Simulation summary

Crystal & Space group & System & Theory & Result \\
\hline
α-quartz GeO2 & P3121 & N on O's site next to N on O's site, charge 0 & r²SCAN & Bader charge of Ge (mean over 2 atoms 1.9 Å from the defect's centre) 2.40 e; Bader charge of Ge (one atom 2.6 Å from the defect's centre) 2.41 e; Bader charge of O (one atom 2.7 Å from the defect's centre) -1.24 e; Bader charge of O (mean over 3 atoms 2.9 Å from the defect's centre) -1.26 e; Bader charge of Ge (one atom 3.0 Å from the defect's centre) 2.40 e; Bader charge of O (mean over 2 atoms 3.2 Å from the defect's centre) -1.25 e \\
NbC & Fm-3m & Ge diffusing by the vacancy mechanism, substituting for Nb, as a complex with a vacant Nb site & r²SCAN & Bader charge of Ge (in the lowest state) 1.39 e; magnetic moment of Ge (in the lowest state) 0 μB; relaxation volume (in the lowest state) -3.1 Å³; shortest Ge-C distance (in the lowest state) 2.07 Å \\